Task: estimate the PBE result for InGa2AlO6 (Cm).
Answer: computed band gap 2.2 eV

Q: What does LDA give for In2PSb (R3m)?
A: The DOS within ~0.2 eV of EF is 0.059 states/eV per atom.

Q: What does SevenNet-l3i5 (machine-learned potential) give for HgZnS2 (P3m1)?
A: The E_f is -0.4 eV/atom.

Q: What does PET-OMat-S (machine-learned potential) give for IrCu (P-6m2) ((0001) biaxial strain, ε = +0.75%)?
A: The volume per atom is 14 Å^3/atom.

Task: estimate the PET-OMat-S (machine-learned potential) result for Sb2Se8I (I422) (remark: without LO-TO splitting).
Answer: highest Γ-point phonon frequency 168 cm^-1

Task: estimate the MACE-MPA-0 (machine-learned potential) result for ZrPdGe2Si2 (C2).
Answer: min. optical phonon freq. at Γ (imag. as negative) -69.98 cm^-1

Q: What does PBEsol give for YSc4In2N7 (R3m) (-1% biaxial strain in the (11-20) plane) (remark: doubtful)?
A: The effective mass of electrons is 0.47 m_e.

Q: What does rigid-ion Morse (force field) give for ZrGeSi2O8 (C2/m) (+2.4% biaxial strain in (001), no Poisson relaxation)?
A: The E_strain is 21.64 meV per atom and the average in-plane normal stress (+ tensile, − compressive) is 14.13 GPa.

Q: What does r2SCAN give for Na2NCl (P-6m2)?
A: The D_calc is 2.145 g/cm3, the nearest-neighbor distance averaged over all atoms is 2.351 angstrom, the a is 3.869 angstrom, the c-axis length is 11.40 angstrom and the mean Cl-site bond distance (CN = 6) is 2.804 angstrom.

Task: estimate the MACE-MPA-0 (machine-learned potential) result for RuFe2Pd (P4/mmm) (uniaxial strain ∥ [100]: -0.8%).
Answer: volume per atom 14 Å^3/atom

Q: What does PET-MAD-S 1.6 (machine-learned potential) give for Pt5InP (P4/mmm) ((110) biaxial strain, ε = -0.5%)?
A: The E_strain is 0.930 meV per atom and the average in-plane normal stress (+ tensile, − compressive) is -1.813 GPa.

Task: estimate the vdW-DF-cx result for CdSn3O4 (P4mm).
Answer: directional harmonic mean hole mass ⟨1/mh*⟩⁻¹ 0.995 m_e